Calculated properties

When an O vacancy in amorphous In-Ga-Mg oxide (In:Ga:Mg = 1:1:1) (24 sampled sites that can trap electrons, Fermi level at the conduction band minimum) is calculated with DD-PBE0 (remark: a learned potential made the glass; not checked against measurements), the share of sites whose stable charge is 0 is 100 %.
We ran DD-PBE0 on oxygen vacancy in amorphous tin–zinc oxide (Sn:Zn atomic ratio 1:2) (24 sampled sites that can trap electrons, Fermi level at the conduction band minimum) (remark: a learned potential made the glass; not checked against measurements) and found that its share of sites whose stable charge is 0 is 79 % and its share of sites whose stable charge is +2 is 21 %.
We ran r2SCAN meta-GGA on amorphous InGaZnO4 with an O vacancy, quenched at a rate of 3 K/ps (31 sampled sites that can trap electrons, Fermi level at the conduction band minimum) (remark: a learned potential made the glass; not checked against measurements) and found that its share of sites whose stable charge is 0 is 13 %.